formula & space group & system & functional & isotropic HFCC for ¹³C [MHz] & b(¹³C) (where A∥ = a + 2b) [MHz] & net spin within the atom's Voronoi cell [electrons] & PAW-sphere s spin population of the atom [electrons] & net p-electron spin within the atom's projector augmented-wave sphere [electrons] \\
\hline
4H-SiC & P63mc & O on C's site next to a vacancy of Si, 4H polytype, charge 0, spin 1, on the hexagonal site of C and the quasi-cubic site of Si, about Cs symmetry, nucleus: C with 3 Si at 1.82 to 1.84 Å, with the most spin, mean of 2 alike & HSE06 & 62.8 & 24.8 & 0.575 & 0.027 & 0.284 \\